Calculated properties

When GaAl3O6 (space group #8) is calculated with PBE+D3(BJ), the average electron effective mass is 0.36 m₀.

When Hg2Mg3Zn3S4Se4 (space group P1) is calculated with mBJ, the average electron effective mass is 0.25 m₀.

We ran r2SCAN on CsKSe3 (space group #36) and found that its average electron effective mass is 0.56 m₀.

We ran r²SCAN+D3(BJ)-ATM on Mg2Zn2SnSiO8 (space group #44) and found that its average electron effective mass is 0.31 m₀.

When MgCd4HgSe4S2 (space group #8) is calculated with r2SCAN, the average electron effective mass is 0.12 m₀.

We ran r²SCAN+D3(BJ) on a 2D sheet of Hf2ZrTiN4Br4 (space group #42) (2 layers thick) and found that its average electron effective mass is 0.37 m₀.

When CdInAlO4 (space group #160) is calculated with BLYP, the average electron effective mass is 0.25 m₀.

We ran PBEsol on SnSiO4 (space group #5) and found that its average electron effective mass is 0.62 m₀.